Simulation summary

Calculations on a 6-atom Cu cluster adsorbed on H-passivated Si(100)-2×1, one H bonded to every dimer atom with r²SCAN+rVV10 (remark: this method missed its lab check; reactions weren't searched for, so a lower one may exist) yield an energy of a form that breaks surface bonds, relative to the lowest intact form of -1.00 eV.
Calculations on tetragonal P42/nmc Hf0.5Zr0.5O2 with Ce substituting 6.25% of the cations (Hf15Zr15Ce2O64 SQS supercell, one configuration, matched to the polar phase's (001) plane at -2% biaxial strain, own lowest-energy orientation) with r²SCAN (remark: not checked against measurements) yield a shortest edge of the pseudocubic cell of 4.977 Å, a middle edge of the pseudocubic cell of 5.145 Å and a longest edge of the pseudocubic cell of 5.180 Å.
Calculations on a Zn atom (bonded to 4 O; 2.71 Å from the defect) at an O vacancy (charge 0; the missing O was bonded to 1 Ga and 2 Zn; nearest metals Zn at 1.6 Å, Ga at 1.7 Å, Zn at 1.8 Å, Zn at 2.7 Å and Zn at 3.3 Å) in InGaZnO4 in the amorphous phase with HSE06 on r²SCAN geometries (remark: such values missed their lab check; a learned potential made the glass) yield a quadrupole coupling C_Q of ⁶⁷Zn of 11.0 MHz.
Calculations on a surface O atom (bonded to Ru, and to Si of the adsorbate; 0.8 Å above the adsorbate-free surface's top heavy atom) beside reacted SiH2I2 (split into HISi (on O and Ru), H (on Ru) and I (on Ru)) on Ru(0001), with a quarter layer of O in hcp hollows (2×2) (coverage 0.99 per nm²) with RPBE ΔSCF on r²SCAN+rVV10 geometries (remark: its lab check passed, but had no case like this; other products may be lower) yield a core-level O 1s binding energy (from the Fermi level, calibrated to one measured line) of 529.29 eV.